Simulation summary

With PET-MAD-S 1.6+D3(BJ) (machine-learned potential), we obtain for Sb2Si3S9 in P63/m, no. 176 an atomic volume of 25.7 Å³/atom. Calculations on Cu3Ti2 in P4/nmm, no. 129 (+2.25% shear strain between [100] and [001]) with PBEsol+DMFT yield a highest long-lived on-site d-electron moment in the paramagnetic (PM) phase of 0.360 μ_B, a largest instantaneous d-shell moment m_inst of 1.695 μ_B and a quasiparticle mass enhancement of 1.384. With rVV10, we obtain for PbZnSi4N2 in P-6m2, no. 187 a DOS within ~0.2 eV of EF of 0.423 states/eV per atom. With PET-OMat-S+D3(BJ) (machine-learned potential), we obtain for ordered Zn0.5Cd0.5Se in R3m, no. 160 a K0 of 55 GPa. With PBEsol+DMFT, we obtain for Pd3Cu5Co in Imm2, no. 44 (at 5 GPa) a calculated energy band gap of 0.00 eV. Calculations on Al6N3PAs2 in P3m1, no. 156 with r2SCAN yield a ρ of 3.417 g cm⁻³, an avg. NN distance rNN of 2.052 Å, a length of lattice vector a of 3.525 Å and a unit cell dimension c of 34.76 Å. Calculations on ordered In0.5Ga0.5P0.75Sb0.25 in Cm, no. 8 (-1.5% biaxial strain in the (010) plane) with PBEsol yield a length of lattice vector a of 13.55 Å, a lattice constant b of 4.141 Å, a unit cell dimension c of 7.038 Å, a ρ of 4.984 g cm⁻³, an avg. NN distance rNN of 2.449 Å and a smallest first-neighbour distance of indium of 2.474 Å. With PET-MAD-S 1.6 (machine-learned potential), we obtain for ordered Cs0.5Na0.5CdSb in P-3m1, no. 164 a lowest zone-center optical phonon frequency (negative if imaginary) of 45.62 cm⁻¹. Calculations on ordered CdS0.25Se0.5Te0.25 in P-4m2, no. 115 (-1% uniaxial strain along [001]) with HSE06 yield a calculated minimum direct band gap of 1.383 eV, an energy relative to the unstrained structure of 0.785 meV/atom and a longitudinal stress in uniaxial tension (+) or compression (−) of -0.262 GPa. With r2SCAN, we obtain for PdSn3 in Pmmn a length of lattice vector a of 3.524 Å, a lattice constant b of 6.014 Å, a unit cell dimension c of 8.835 Å, a ρ of 8.205 g cm⁻³, an avg. NN distance rNN of 2.781 Å and a smallest first-neighbour distance of palladium of 2.760 Å. Calculations on ordered YHf0.5Zr0.5Zn6 in P-6m2, no. 187 with r2SCAN yield a length of lattice vector a of 6.004 Å, a unit cell dimension c of 8.676 Å, a ρ of 7.555 g cm⁻³ and an avg. NN distance rNN of 2.727 Å. With HSE06+D3, we obtain for Si2H8NO2P in P21/c an atomic volume of 11.9 Å³/atom. With r2SCAN, we obtain for AuS2Cl in C2221, no. 20 (+1% uniaxial strain along [100], other dimensions held) a hole effective mass mh* harmonically averaged over directions of 1.460 m_e. With MACE-MPA-0 (machine-learned potential), we obtain for BiLuMg2O6 in R3, no. 146 a C44 of 71.94 GPa, a Poisson's ratio (Voigt–Reuss–Hill average) of 0.277, a longitudinal sound velocity vl (polycrystalline) of 5.659 km s⁻¹, a vt (polycrystal) of 3.142 km s⁻¹ and an elastic-constant Debye temperature TD of 449.8 K. Calculations on CdAuKTe2 in P2/c, no. 13 with PBEsol (remark: without LO-TO splitting) yield a highest Γ-point phonon frequency of 199 cm⁻¹. Calculations on IrInF6 in R-3, no. 148 with HSE06 yield an atomic volume of 14.0 Å³/atom. Calculations on Pd2Ni2Pt4Li in Imm2, no. 44 with r²SCAN+rVV10 yield a DOS within ~0.2 eV of EF of 0.711 states/eV per atom, a spin polarization near the Fermi level of -26.88 % and a maximum local spin moment of 1.077 μ_B. With LDA, we obtain for TaNa3SeTe3 in R3m, no. 160 (remark: doubtful: it includes the strain energy of another functional's geometry) a ΔHf of -0.64 eV/atom. With rVV10, we obtain for C10H24N2NiO6 in C2 (at 3 GPa) a lowest zone-center optical phonon frequency (negative if imaginary) of -35.20 cm⁻¹. With r2SCAN, we obtain for Ca3ZnO in Pm-3m (remark: doubtful) a vt (polycrystal) of 3.404 km s⁻¹ and an elastic-constant Debye temperature TD of 399.3 K. With PBEsol, we obtain for γ′-Ni3Ti an avg. Fermi velocity vF of 1.906 10⁵ m/s and an energy relative to the P63/mmc phase of 17.27 meV/atom. Calculations on ordered ZrSiTe0.5Se0.25S0.25 in Ama2, no. 40 with PBEsol yield an atomic volume of 19.3 Å³/atom. Calculations on CdZn4Se4Te in R3m (+1% biaxial strain in the (0001) plane) with BEEF-vdW yield an atomic volume of 26.8 Å³/atom. Calculations on AlAgS2 in Pna21, no. 33 (-1.5% uniaxial strain along [001]) with HSE06 yield an average electron effective mass of 0.24 m_e. With PBEsol, we obtain for TiPtMo in Cmmm, no. 65 a lowest zone-center optical phonon frequency (negative if imaginary) of 81.77 cm⁻¹. With rev-vdW-DF2, we obtain for Bi3ScSb2Se9 in P3m1, no. 156 an atomic volume of 27.6 Å³/atom. Measurements on MoSrO4 (tetragonal, I41/a) find a formation enthalpy of -1559 kJ/mol. With LAK, we obtain for MoSrO4 in I41/amd, no. 141 a ΔHf of -2.86 eV/atom. Calculations on Ir2CeP2 in I4/mmm, no. 139 with PET-OMat-S (machine-learned potential) yield a lowest zone-center optical phonon frequency (negative if imaginary) of 79.05 cm⁻¹. With r2SCAN, we obtain for Fe2Si in P-3m1 (-0.5% biaxial strain in the (0001) plane) a DOS within ~0.2 eV of EF of 0.375 states/eV per atom, a spin polarization near the Fermi level of 65.53 % and a maximum local spin moment of 2.754 μ_B. Calculations on Al2Ni5Fe in I4/mmm, no. 139 with r2SCAN yield a magnetic moment of 0.52 μB/atom. With SevenNet-0 (machine-learned potential), we obtain for CoV2Si2 in P4/mbm a C44 of 95.93 GPa, a Poisson's ratio (Voigt–Reuss–Hill average) of 0.349, a longitudinal sound velocity vl (polycrystalline) of 6.917 km s⁻¹, a vt (polycrystal) of 3.332 km s⁻¹ and an elastic-constant Debye temperature TD of 479.6 K. With r2SCAN, we obtain for ordered Ba2AuAs0.5P0.5 in P2/m, no. 10 a K0 of 27 GPa.